Computed values

Q: What does binary-encounter-Bethe (BEB) theory on G0W0 levels//ωB97X-D3(BJ) give for gaseous InMe3(NHMe2) (name: (dimethylamine)trimethylindium) (remark: not checked against measurements)?
A: The position of the maximum in the electron ionisation cross-section is 72 eV.

Q: What does hybrid DFT (HSE06) give for W on Hf's site next to interstitial H in monoclinic HfO2 (P21/c) (charge +1, spin 1, about C1 symmetry, nucleus: W with 7 O at 2.01 to 2.19 Å, part of the defect and with the most spin) (remark: transition-metal guests' couplings missed their lab check; much of the isotropic part may be the PAW potential's error; the PAW potential made test molecules' isotropic parts too large; the orbital term is left out, and may be large; the isotropic part lacks core polarization; in a test radical the isotropic part was over 25% off the all-electron value)?
A: The isotropic hyperfine parameter a for ¹⁸³W is -180 MHz.

Q: What does hybrid DFT (HSE06) give for the Pd_C defect in silicon carbodiimide nitride (Si2CN4) (Aea2) (remark: less sure for a partly filled d or f shell; the carriers may be the host's own; a charge may not be stable; the host's gap may be too narrow)?
A: The transition level ε(2+/+) measured from the VBM is 0.65 eV, the transition level ε(2+/+) measured down from the CBM is 5.13 eV, the transition level ε(2-/3-) measured from the VBM is 4.10 eV and the transition level ε(2-/3-) measured down from the CBM is 1.68 eV.

Task: estimate the PBEsol on HSE06+D3(BJ) geometries result for an O vacancy (charge 0; 4.2 Å into the amorphous HfO2 from the interface; nearest its centre are Hf at 2.0 Å, O at 2.1 Å and Hf at 2.1 Å) in a stack of HfO2 (amorphous) on WS2 (monolayer) (remark: atoms' shifts narrowly missed their lab check; one small model of the interface).
Answer: change in initial-state O 1s binding energy caused by the defect at one atom 3.6 Å from its centre 0.01 eV

Q: What does transition-state theory on r2SCAN on r2SCAN+rVV10 geometries give for one He atom in amorphous SnO2 (remark: not checked against measurements; a learned potential made the glass; uncertain by an order of magnitude or more; a real film may be far more permeable)?
A: The log10 of the permeation coefficient in mol/(m·s·Pa) (low-pressure limit, 25 °C, median of 5 cells) is -43.6, the log10 of the permeation coefficient in mol/(m·s·Pa) (low-pressure limit, 200 °C, median of 5 cells) is -32.3 and the log10 of the permeation coefficient in mol/(m·s·Pa) (low-pressure limit, 400 °C, median of 5 cells) is -26.7.

Q: What does rev-vdW-DF2//r2SCAN+rVV10 give for the etch step H2O2(g) → H2O (near the surface, with no covalent bond to it) + O (on the site's neighbour Si and a further Si), with the surface's Si-Si parted (the first reaction of H2O2 near the Si-Si back bond of (*Si)2(*SiH)SiH; biaxially strained by -2%) on H-Si(100) surface (2×1, 1 H on each dimer atom) (simulation cell of 1.14 nm²) (remark: not checked against measurements; a structure isn't fully relaxed)?
A: The reaction energy from separated reactants to product is -2.46 eV.

Task: estimate the DFT (r2SCAN) result for an O atom (bonded to 1 In, 1 Ga and 2 Zn; 3.61 Å from the defect) at interstitial H (charge -1; as H on metal; nearest metals In at 1.8 Å, Zn at 2.4 Å, Zn at 2.5 Å, In at 2.8 Å and Zn at 3.0 Å) in amorphous mixed oxide of indium, gallium and zinc in the atomic proportions 2:1:3 (remark: not checked against measurements; a learned potential made the glass; usually not the lowest form at this charge; without the cell's charged background, about 0.2 eV higher per unit of positive charge; with the core hole its sign may differ).
Answer: initial-state O 1s binding energy relative to the average for oxygen in the defect-free film 0.75 eV and O 1s BE shift (initial state only, same atom, defective minus pristine) 0.03 eV

Task: estimate the DFT (r2SCAN) result for an O atom (bonded to 3 In and 1 Zn; to 2 In and 2 Zn without the defect; 2.44 Å from the defect) at an O vacancy holding one H (charge +1; as H on metal; the missing O was bonded to 2 In and 2 Zn; nearest metals Zn at 1.8 Å, Zn at 2.0 Å, In at 2.1 Å, In at 3.0 Å and In at 3.7 Å) in amorphous indium-zinc oxide (2:1 In:Zn) (remark: not checked against measurements; a learned potential made the glass; includes a lasting rearrangement of the glass; without the cell's charged background, about 0.2 eV higher per unit of positive charge; with the core hole its sign may differ).
Answer: initial-state O 1s binding energy relative to the average for oxygen in the defect-free film 0.07 eV and O 1s BE shift (initial state only, same atom, defective minus pristine) 0.21 eV

Task: estimate the LAK on r2SCAN geometries result for an In atom (with a share of the trapped electrons; neighbours O at 2.12, 2.17, 2.27 and 2.31 Å; nearest metal Zn at 2.85 Å; 1.68 Å from the defect) at an O vacancy (charge 0; the missing O was bonded to 1 In and 3 Zn; nearest metals In at 1.7 Å, Zn at 1.8 Å, Zn at 2.1 Å, Zn at 2.5 Å and In at 3.3 Å) in amorphous In-Zn oxide (In:Zn = 1:3) (remark: such values missed their lab check, which had only other elements; a learned potential made the glass; it may ionize in a larger cell; the sign means little, as η is near 1).
Answer: ¹¹⁵In C_Q -236 MHz and electric-field-gradient (EFG) asymmetry η 0.88

Task: estimate the r2SCAN ΔSCF result for a Ga atom (with a share of the trapped electrons; neighbours O at 1.89, 1.94, 1.98 and 2.06 Å; nearest metal In at 2.71 Å; 2.72 Å from the defect) at an O vacancy holding one H (charge -1; as H on metal; the missing O was bonded to 4 In; nearest metals In at 2.0 Å, In at 2.5 Å, In at 2.5 Å, Ga at 2.7 Å and In at 3.2 Å) in amorphous mixed oxide of indium, gallium and zinc in the atomic proportions 10:1:1 (remark: not checked against measurements; a learned potential made the glass; it may ionize in a larger cell; metals trap two of the electrons, and in HSE06 such forms are almost never as stable as charge +1; includes a lasting rearrangement of the glass; without the cell's charged background, about 0.2 eV higher per unit of positive charge).
Answer: ΔBE(Ga 2p) relative to the Ga mean in the defect-free film -0.38 eV

Q: What does r2SCAN+rVV10 give for one fluorine atom on free-standing single-layer hexagonal BN containing a single nitrogen vacancy (the two faces of the relaxed defect are inequivalent, one labelled upper) (remark: barely checked against measurements)?
A: The E(host) + E(free atom) − E(host + atom) at the lowest-energy site is 6.62 eV, the adsorption energy referenced to ½ F2, at the deepest site is -5.78 eV and the energy relative to an adatom on the pristine sheet, at its deepest site is -5.00 eV.

Q: What does DFT (r2SCAN) give for interstitial O near the SiO2/4H-SiC interfaces on both polar faces (2.0 Å into the amorphous SiO2 from interface 2, the C face, (000-1), of 4H-SiC against SiO2, bonded to 1 O + 1 Si at charge 0, bonded to 2 Si at charge -2, Fermi level at the VBM of 4H-SiC, against O2 molecules) (remark: one site in one model; its rebonding leaves an atom further out short of a bond; not converged with the cell's size; its depth differs with its charge; not checked against measurements)?
A: The defect formation energy E_f for q = -2 is 3.62 eV.

Task: estimate the r2SCAN+rVV10 result for the Fe_i defect in In3AlAs4 (P-43m) (ordered phase of the alloy).
Answer: Bader charge on Fe for defect charge state q = +2 0.71 e and Bader charge on Fe for defect charge state q = +1 0.41 e

Task: estimate the DD-r2SCAN result for the Li_Ga–Si_Ga complex in monoclinic gallium oxide (minimum-energy configuration at every charge state) (remark: not checked against measurements).
Answer: relaxation volume at charge -1, Fermi level at the top of the valence band -1.6 Å^3, charge-state -1 relaxation volume, Fermi level pinned to the conduction band edge -8.7 Å^3, slope of defect formation energy vs. (001) biaxial tensile strain, charge state -1, Fermi level at VBM 3 meV/% and slope of defect formation energy vs. tensile strain, uniaxial stress along [100], charge -1, Fermi level at the valence band edge -6 meV/%

Q: What does r2SCAN+rVV10 give for zinc blende ZnO with Li on 16.7% of the cation sites and In on 16.7% of the cation sites (stress-free, one quasi-random Zn32Li8In8O48 cell)?
A: The volume/cation is 24.04 Å^3.

Q: What does DFT (r2SCAN) give for the C_O defect in HZO (HfZrO4) (Pc) (polar orthorhombic phase, Hf and Zr in alternate (001) planes, charge +3, at a 4-fold site of O, C1 symmetry, local vibrational mode: the highest of 2)?
A: The kinetic energy distribution (KED) fraction for the C atom in the defect is 0.60, the fraction of the mode's kinetic energy on one O atom 1.39 Å from the defect C atom is 0.22 and the fraction of the mode's kinetic energy on one O atom 1.40 Å from the defect C atom is 0.17.

Q: What does r2SCAN+rVV10 give for a surface N atom (bonded to 2 H and Al, and to Mo of the adsorbate; 0.1 Å above the adsorbate-free surface's top heavy atom) beside intact adsorbed MoO2Cl2 on AlN(10-10), with one NH2 on each top Al and one H on each top N (coverage 1.08 per nm²)?
A: The bonded N–H distance is 1.02 Å, the bonded N–Al distance is 1.86 Å and the substrate–adsorbate bond distance d(N–Mo) is 2.41 Å.

Task: estimate the r2SCAN+rVV10//rev-vdW-DF2 result for HCOOH on CO-precovered Ru(10-15) (8.9 CO/nm²) (in-plane cell area 1.35 nm²) (remark: the same calculation in rev-vdW-DF2 missed its lab check on clean surfaces; the layer rearranges into a higher form than its reference, and a lower one may exist; an adsorbed state may be short-lived; the search may have missed a lower arrangement of the layer).
Answer: E_ads − E_ads(clean surface), positive if weaker 0.35 eV

Task: estimate the HSE06 on r2SCAN geometries result for an H atom (neighbours Ga at 1.61 Å (which has 3 O), In at 2.08 Å (5 O); nearest O at 2.65 and 2.67 Å) at an O vacancy with one H 3.3 Å away (charge 0; as H on metal; the missing O was bonded to 2 In, 1 Ga and 1 Zn; the metals nearest to the vacant site are In at 1.9 Å, In at 2.0 Å, In at 2.6 Å, In at 2.8 Å and Ga at 3.4 Å) in amorphous mixed oxide of indium, gallium and zinc in the atomic proportions 2:3:1 (remark: a learned potential made the glass; this form is never the stable one in HSE06).
Answer: l = 0 component of the spin population in the atom's PAW augmentation sphere 0.002 electrons

Q: What does ωB97M-V/C-PCM//B3LYP-D4 give for Si-N bond breaking by H2O (H3PO4-assisted, aqueous, Si3N4 cluster model SiF3-NHSi(OH)3) (3 additional explicit H₂O, etchant at 1 mol L⁻¹, associative reaction path) (remark: this method missed its lab check; ωB97M-V's Si-N barriers are far below those from measured etch rates)?
A: The ΔG‡(25 °C, largest rise from reactants or any earlier minimum) is 56.5 kJ mol⁻¹ and the per-bond log10 TST rate (rate in s⁻¹) for 1 M etchant at T = 25 °C is 2.9.

Q: What does r2SCAN with semicore states give for a Ga atom (bonded to 5 O at 1.87 to 2.07 Å) in amorphous Ga-Zn oxide (Ga:Zn = 5:1) (defect-free, quenched sample 5) (remark: such values missed their lab check; a learned potential made the glass)?
A: The C_Q(⁷¹Ga) is -12.2 MHz.

Q: What does r2SCAN-D4/SMD//B3LYP-D4 with no outer waters give for the aqueous conversion of [Hg(C2H3N3)2(H2O)3]²⁺ (distorted square pyramidal, singlet, ligand bound by 2 ring N, protonated at ring N ×2) to [Hg(C2H3N3)2(H2O)2]²⁺ (seesaw, singlet, ligand bound by 2 ring N, protonated at ring N ×2) (balanced by liquid water; ligand, in any protonation state: 1,2,4-triazole) (remark: not checked against measurements; a structure keeps a stray imaginary mode)?
A: The ΔG°(25 °C) is -10.5 kJ mol⁻¹.

Q: What does hybrid DFT (HSE06) give for C on O's site next to Nb on Zr's site in monoclinic ZrO2 (P21/c) (charge 0, spin 1/2, on the O site with 4 Zr at a mean 2.21 Å, about C1 symmetry, nucleus: O with 3 Zr at 2.14 to 2.27 Å and 1 Nb at 2.33 Å, 2.63 Å from the atom with the most spin) (remark: this charge is never the stable one)?
A: The atomic p spin population ρp (PAW sphere) is 0.022 electrons.

Q: What does DFT (r2SCAN) give for an O atom (bonded to 2 Ga; to 3 Ga without the defect; 1.68 Å from the defect) at an O vacancy with two H 4.2 and 7.2 Å away (charge +2; as one H on metal and a hydroxyl; the missing O was bonded to 3 Ga; the metals nearest to the vacant site are Ga at 1.9 Å, Ga at 2.2 Å, Ga at 2.3 Å, Ga at 3.0 Å and Ga at 3.0 Å) in amorphous indium-gallium oxide (1:5 In:Ga) (remark: such values missed their lab check; a learned potential made the glass)?
A: The nuclear quadrupole coupling constant C_Q of ¹⁷O is 5.92 MHz and the electric-field-gradient (EFG) asymmetry η is 0.84.

Task: estimate the DFT-LDA result for polar orthorhombic (Pca21) HfO2 with Y on 6.25% of the cation sites and compensating vacancies on 1.56% of the O sites ((111) film at -3% biaxial strain, one quasi-random Hf30Y2O63 cell, uniform polarization reversal with the polar and spacer layers swapping roles) (remark: the same calculation in r2SCAN+rVV10 missed its lab check; real films switch at far lower fields).
Answer: forward-switching intrinsic Ec, from the steepest gradient of the energy–polarization path 9.8 MV/cm and intrinsic coercive field from max. dE/dP along the path, backward switching 8.1 MV/cm

Task: estimate the RPBE//rev-vdW-DF2 result for the reaction Mo(CH2CHCH2)Cp(CO)2* → Mo(cyclo[CCHCHCHCH])(CH2CHCH2)(CO)2* + H* on Mo(110) precovered with 9.1 CO per nm² (1.75 nm² cell) (remark: the barrier may be far too high, as the path may not begin at the reactant's lowest pose; the reactant is unbound in this method, so this means little).
Answer: activation energy (Ea) relative to the adsorbed reactant state 2.63 eV

Q: What does TASK on r2SCAN+rVV10 geometries give for a polar Pca2_1 Hf0.5Zr0.5O2(001) slab between the O faces of two RuO2(100) electrodes shorted together (8 cation planes thick, ordered alloy, rutile RuO2 strained to fit the film, abrupt single-domain model, polarization counted from cubic fluorite, with 1 O added for each outermost cation at its top interface, polarized away from the top interface) (remark: not checked against measurements; sensitive to spin)?
A: The normal component of the electric field within the film (negative if directed against the polarisation) is -11.2 MV/cm.

Q: What does rev-vdW-DF2 give for the reaction COH* → CO* + H* on Al/Ru-terminated RuAl(110) (remark: this method missed its lab check)?
A: The activation energy (Ea) relative to the adsorbed reactant state is 0.86 eV.

Q: What does LC-ωPBE-D3(BJ)/SMD//B3LYP-D4 give for the oxidation of the In–P bond in the InP cluster model In(OH)2(H2O)-PH2 by H2O2 in aqueous solution (extra explicit H2O: 6, etchant: 1 mol/L, reaction type: multistep oxidation) (remark: this method missed its lab check; the change with temperature is unreliable; the metal has fewer neighbors than in many solids, so may react far more easily than its film; the metal may hold too few waters; ωB97M-V's barriers on metals are below measured ones)?
A: The per-bond log10 TST rate (rate in s⁻¹) for 1 M etchant at T = 80 °C is -9.2.

Q: What does r2SCAN + defect scattering theory give for O at a vacancy of Ir near Ir on Al's site in IrAl (Pm-3m) (remark: not checked against measurements; spin-orbit coupling would change it)?
A: The residual resistivity per atomic percent in the dilute limit is 111 μΩ cm per at.%.

Q: What does HISS give for interstitial O2 in a-InGaZnO with In:Ga:Zn = 5:1:3 (remark: a learned potential made the glass; not checked against measurements, and a related check on crystals missed)?
A: The site-to-site spread (1σ) in the 0/-1 transition level for sites next to voids is 0.45 eV.

Q: What does LAK on r2SCAN geometries give for an O atom (bonded to 2 Ga and 1 Zn at 1.83 to 2.03 Å) in amorphous mixed oxide of indium, gallium and zinc in the atomic proportions 1:3:2 (quenched, defect-free, sample ID 6) (remark: such values missed their lab check; a learned potential made the glass)?
A: The nuclear quadrupole coupling constant C_Q of ¹⁷O is 5.05 MHz.